Crystal	Symmetry	Theory	Effective mass of electrons [m_e]
Cs2K2ZnBi2	R-3m	r²SCAN+rVV10	0.24
NaBa2CuH6	#225	r2SCAN meta-GGA	0.52
AlSeCl7	#1	r²SCAN+rVV10	16.00
Ba2In2O5	I-42m	r2SCAN meta-GGA	0.38
LaGdS3	#62	r2SCAN meta-GGA	0.49
neptunium pentachloride (NpCl5)	#87	r²SCAN+rVV10	29.00
Na2PtO2	#71	r2SCAN meta-GGA	0.99
SmHoNCl3	#12	r²SCAN+rVV10	1.60
Fr3Ag3As2	#166	r²SCAN+rVV10	0.38
CrAsS4	#12	r²SCAN+rVV10	1.20
NaLiPaBr6	#163	r²SCAN+rVV10	42.00
Cs3KCdCl6	#167	r²SCAN+rVV10	0.54
K6Ti2O7	P21/c	r2SCAN meta-GGA	0.61
Hg(AsF6)Br	#1	r²SCAN+rVV10	0.44
BaNb2O3(PO4)2	#166	r2SCAN meta-GGA	1.10
Ba2InO3F	#129	r2SCAN meta-GGA	0.39